Computed values

compound  space group  system  method  remark  result
YRuIr  Imma  -1.5% biaxial strain parallel to (001)  DFT-PBEsol  without LO-TO splitting  highest phonon wavenumber at q = 0 (without LO–TO splitting) 253 1/cm
AlMo5  Cmmm  -  optB86b-vdW  -  density of electronic states g(E) within roughly 0.2 eV on either side of the Fermi level 0.806 states/eV per atom
Ti2Rh2Co3Ni  Fmmm  ε_[001] = -1.2%, uniaxial  DFT-PBEsol  -  density of electronic states g(E) within roughly 0.2 eV on either side of the Fermi level 1.124 states/eV per atom; E(ε) − E(0) 1.245 meV per atom; uniaxial stress (+ tensile, − compressive) -2.869 GPa
MgAu2AgAl2  P-3m1  -  DFT-r2SCAN  -  ρλ along the c-axis 12.46 10⁻¹⁶ Ω m²
strontium metavanadate  C2/m  -  CHGNet 0.3.0 (machine-learned potential)  -  K0 61 GPa
Sc3SiC  Pm-3m  -  DFT-PBEsol  -  polycrystalline transverse sound velocity 5.185 km/s; θD from the mean sound velocity 664.1 K
CdIn2SiAsP3  Cm  -  DFT-PBEsol  -  conduction-band effective mass 0.08 m₀
BeMgGeTe4  I-4  -  DFT-PBEsol  doubtful  εs 13.0